Formula & Space group & Case & Functional & Remark & Result & experimental value \\
\hline
AuO$_2$Pd & R-3m, no. 166 & on the lattice of PdGaO2 & DFT (PBEsol) & - & basal-plane resistivity scaling figure of merit (ρ$_{0λ}$) 11.58 10⁻¹⁶ Ω m²; bulk resistivity × MFP, c direction 4.421 10⁻¹⁶ Ω m² & - \\
Ge$_4$PbSi$_3$ & R3m, no. 160 & -2.25% biaxial strain in the (0001) plane, other dimensions held & LAK & - & calculated electronic band gap 0.00 eV & - \\
Ru3CuSi2 & P4/mmm & - & DFT (r2SCAN) & - & calculated electronic band gap 0.00 eV & - \\
Cl$_3$GeNa & R3c, no. 161 & - & GAM & doubtful & total (electronic + ionic) dielectric constant 5.7 & - \\
CoAl & P213 & - & DFT-LDA & - & volume per atom 11.4 Å³ per atom & - \\
Pt3Ni2Cu & P4/mmm & - & DFT (PBEsol) & - & volume per atom 13.0 Å³ per atom & - \\
O$_7$P$_4$Pd$_2$S$_5$ & P1, no. 1 & - & N12 & - & formation enthalpy -1.11 eV per atom & - \\
CuInS2 & C2/m & - & DFT (PBEsol) & - & highest zone-center phonon frequency of the computed cell 430.3 1/cm & - \\
F$_6$Rb$_2$Zn & Fm-3m, no. 225 & - & DFT (r2SCAN) & - & volume per atom 16.6 Å³ per atom & - \\
Cl$_4$MoOTl & C2, no. 5 & -0.75% biaxial strain in the (100) plane & r²SCAN+rVV10 & - & d$_{max}$ from O to its first coordination shell 1.691 Å; out-of-plane strain ε$_⊥$ for the (100) orientation 0.833 % & - \\
CuMoTi$_2$ & Fm-3m, no. 225 & - & PET-OMat-S (machine-learned potential) & without LO-TO splitting & highest phonon wavenumber at q = 0 (without LO–TO splitting) 236 1/cm & - \\
InMg$_2$N & R-3m, no. 166 & - & PET-OMat-S (machine-learned potential) & - & VRH shear modulus G 30.21 GPa; Hill-averaged Young's modulus 78.03 GPa; elastic modulus C$_{11}$ 173.2 GPa; elastic modulus C$_{12}$ 61.82 GPa; elastic modulus C$_{13}$ 1.79 GPa; elastic modulus C$_{33}$ 115.1 GPa & - \\
Pt2NiGa & P4/mmm & +4.5% shear strain between [001] and [100] & hybrid DFT (HSE06) & - & calculated electronic band gap 0.00 eV & - \\
B4PAs2Sb & R3m & +1% biaxial strain in the (11-20) plane & SevenNet-l3i5 (machine-learned potential) & without LO-TO splitting & highest phonon wavenumber at q = 0 (without LO–TO splitting) 716 1/cm & - \\
TaSn2S2Se4 & P3m1 & - & hybrid DFT (HSE06) & - & near-Fermi-level density of states (DOS, window half-width ≈ 0.2 eV) 0.244 states/eV per atom & - \\
CuRh$_5$ & P4/mmm, no. 123 & at 4 GPa & hybrid DFT (HSE06) & - & calculated electronic band gap 0.00 eV & - \\
Pb2Sb2STe4 & R3m & - & rVV10 & - & formation enthalpy -0.24 eV per atom & - \\
CuInIrZr & F-43m, no. 216 & - & BEEF-vdW & - & near-Fermi-level density of states (DOS, window half-width ≈ 0.2 eV) 0.740 states/eV per atom; mean magnitude of the group velocity on the Fermi surface 3.592 10⁵ m/s; direction-averaged Drude plasma frequency 4.024 eV; orientationally averaged ρλ figure of merit 12.24 10⁻¹⁶ Ω m² & - \\
Ta2WC2Si & I4mm & - & MACE-MPA-0 (machine-learned potential) & without LO-TO splitting & highest phonon wavenumber at q = 0 (without LO–TO splitting) 557 1/cm & - \\
NbP$_4$TaW$_2$ & P-6m2, no. 187 & - & DFT (PBEsol) & without LO-TO splitting & highest phonon wavenumber at q = 0 (without LO–TO splitting) 442 1/cm & - \\
HgMn$_4$SeTe$_4$ & I-4, no. 82 & on the lattice of Cd4HgSeTe4 & hybrid DFT (HSE06) & - & highest spin magnetic moment among all atomic sites 4.672 μB & - \\
La$_3$PS$_2$ & Immm, no. 71 & - & DFT (r2SCAN) & - & volume per atom 26.3 Å³ per atom & - \\
Mo$_3$W & Immm, no. 71 & on the lattice of TiMo3 & DFT-LDA & - & near-Fermi-level density of states (DOS, window half-width ≈ 0.2 eV) 0.571 states/eV per atom; mean magnitude of the group velocity on the Fermi surface 7.246 10⁵ m/s & - \\
As$_2$Ga$_5$N$_2$P & R3m, no. 160 & - & rev-vdW-DF2 & - & near-Fermi-level density of states (DOS, window half-width ≈ 0.2 eV) 0.080 states/eV per atom & - \\
CuFeInTi & F-43m, no. 216 & - & r²SCAN+SOC & not the ground state; doubtful & calculated electronic band gap 0.00 eV & - \\
Li$_5$PS & P4/mmm, no. 123 & - & r²SCAN+D3(BJ)-ATM & - & hole conductivity effective mass (directional harmonic mean) 0.452 m_0 & - \\
Cd$_2$ORb$_2$Se$_2$ & C2/m, no. 12 & - & DFT (PBEsol) & - & bulk elastic modulus 26 GPa & - \\
Gd$_3$OSc & Pm-3m, no. 221 & +2.4% biaxial strain in the (001) plane & DFT (r2SCAN) & not the ground state & volume per atom 25.1 Å³ per atom & - \\
tantalum diboride & I4$_1$/amd, no. 141 & - & DFT (r2SCAN) & - & formation enthalpy -0.67 eV per atom & TaB2 (hexagonal, P6/mmm): formation enthalpy = -209.2 kJ/mol, or -0.7227 eV/atom (298 K) \\
CoGe$_2$HfSi$_2$ & R3m, no. 160 & - & AM05 & - & near-Fermi-level density of states (DOS, window half-width ≈ 0.2 eV) 0.268 states/eV per atom & - \\
AgInSe$_4$Si & I-4, no. 82 & - & r²SCAN+SOC & - & calculated electronic band gap 1.68 eV & - \\
CaAl2O4 & P21/m & +2.4% uniaxial strain along [100] & DFT (r2SCAN) & - & total (electronic + ionic) dielectric constant 10.3 & - \\